DFT results

Within r²SCAN+rVV10, monoclinic Ce2 K3 Se6 Tl1 (C2/m) is found to have an average QTAIM atomic volume of K of 22.0 Å3, an average QTAIM atomic volume of Tl of 30.4 Å3, an average QTAIM atomic volume of Ce of 20.0 Å3 and an average QTAIM atomic volume of Se of 38.9 Å3.